Formula & Symmetry & Theory & Remark & E$_{form}$ [eV/atom] \\
\hline
Pb$_{6}$S$_{5}$ & C2/m, #12 & DFT (LDA) & doubtful: it includes the strain energy of another functional's geometry & -0.45 \\
Bi$_{4}$Mg$_{4}$Rb$_{3}$K & I4mm, #107 & DFT-HSE06 & - & -0.58 \\